Simulation summary

MgPt5 (space group Cmmm), -0.75% uniaxial strain along [100] | r²SCAN+SOC | density of electronic states g(E) within roughly 0.2 eV on either side of the Fermi level: 0.771 states/eV per atom